DFT results

Within HSE06, an isolated sheet of YTeCl (in the unit cell of BiTeCl) (remark: doubtful) is found to have an ionization energy of 6.71 eV.
Within PET-OMat-S (machine-learned potential), the Cu-Ni compound Cu3Ni2 (space group P-3m1) is found to have a volume of 12.7 Å³/atom.
Within r2SCAN, Pb2ZrSnO6 (lead zirconium tin oxide) (space group Pmm2) is found to have a volume of 14.2 Å³/atom.
Within PBEsol, ZnTi2O4 (zinc titanium oxide) (space group Cmcm) (in the unit cell of ZnAl2O4) is found to have a density of states within about 0.4 eV of the Fermi level of 0.339 states/eV per atom.
the Sc-Ni compound Sc3Ni (space group Cmcm) was studied in MACE-MPA-0 (machine-learned potential), where its energy of formation equals -0.26 eV/atom.
Within TASK, C6H9N5Pd (space group P-1) (at 4 GPa) (remark: doubtful) is found to have a mean electron mass of 4.11 m_e.
ordered Hf0.25Zr0.75O2 (space group P1) ((001)-plane biaxial strain: -0.75%) was studied in r2SCAN, where its lattice constant a equals 5.022 Å, its lattice constant b equals 5.046 Å, its lattice constant c equals 5.297 Å, its density equals 7.177 g/cm³, its mean distance to the nearest neighbour equals 2.059 Å and its shortest distance from O to its first shell of neighbours equals 2.020 Å.
Within r2SCAN, the Mg-Ir-Sn compound MgIrSn2 (space group Cmcm) (-3% [001] uniaxial strain) is found to have a density of states within about 0.2 eV of the Fermi level of 0.273 states/eV per atom, an energy relative to the unstrained cell of 7.416 meV/atom and a uniaxial stress, positive in tension of -3.847 GPa.
Within optPBE-vdW, Ir7NiGe4 (iridium nickel germanide) (space group C2/m) is found to have a volume of 14.7 Å³/atom.
Within rVV10, MnBr2Cl (space group Ama2) is found to have an energy of formation of -0.96 eV/atom.
Cs2H2SSe (space group P-1) (under 1.5 GPa pressure) was studied in r2SCAN, where its mean electron mass equals 0.47 m_e.
Fe6PtPd (space group Fm-3m) (+1% uniaxial strain along [001]) was studied in MACE-MPA-0 (machine-learned potential), where its energy relative to the unstrained cell equals 0.168 meV/atom and its uniaxial stress, positive in tension equals 0.462 GPa.
Within PBEsol, Sc2Ti3N4 (space group P-3m1) (+2% biaxial strain in the (0001) plane) is found to have a volume of 11.3 Å³/atom.
Within r2SCAN, the Mn-Ag-Cu compound MnAgCu2 (space group R-3m) (under 10 GPa pressure) is found to have a net moment of 0.00 μB/atom.
Within revTPSS, the Co-Ni-Al compound CoNiAl2 (space group I4/mmm) is found to have a calculated band gap of 0.00 eV.
Within r2SCAN+rVV10, As (space group Pm-3m) is found to have a density of states within about 0.2 eV of the Fermi level of 0.397 states/eV per atom and a mean Fermi velocity of 16.82 10⁵ m/s.